DFT results

With r²SCAN+rVV10, we obtain for a single Rh adatom at an A step (with a square microfacet) of Ag(111) (remark: the adatom is metastable, as it's lower once it enters or rearranges the surface) an adatom energy at the step bottom relative to the terrace of -0.995 eV. Calculations on a single In adatom at a close-packed step of Pt(100) with RPBE yield an adatom energy at the step bottom relative to the terrace of -0.147 eV. Calculations on a single Mg adatom at an A step (with a square microfacet) of Re(0001) with RPBE yield an adatom energy at the step bottom relative to the terrace of -0.555 eV. Calculations on a single Cr adatom at an A step (with a square microfacet) of Au(111) with r²SCAN+rVV10 yield an adatom energy at the step bottom relative to the terrace of -0.797 eV. Calculations on a single Sb adatom at an A step (with a square microfacet) of Pd(111) with RPBE (remark: the slab's magnetism may be an artefact) yield an adatom energy at the step bottom relative to the terrace of -0.821 eV. Calculations on a lone Zn adatom on stepped Hf(0001) at the B step (triangular microfacet) with r²SCAN+rVV10 (remark: the slab's magnetism may be an artefact) yield an adatom energy at the step bottom relative to the terrace of -0.502 eV. Calculations on a lone Pt adatom on stepped Ru(0001) at the B step (triangular microfacet) with RPBE yield an adatom energy at the step bottom relative to the terrace of -0.602 eV. With r²SCAN+rVV10, we obtain for a single Pt adatom at an A step (with a square microfacet) of Os(0001) an adatom energy at the step bottom relative to the terrace of -1.405 eV. With RPBE, we obtain for a single Zr adatom at a close-packed step of Ni(100) (remark: the adatom is metastable, as it's lower once it enters or rearranges the surface) an adatom energy at the step bottom relative to the terrace of -0.589 eV. With RPBE, we obtain for a single Al adatom at a B step (with a triangular microfacet), with Ge in every second site of its edge, of Al(111) (remark: the adatom is metastable, as it's lower once it enters or rearranges the surface; the added element's arrangement is assumed) an adatom energy at the step bottom relative to the terrace of -0.451 eV.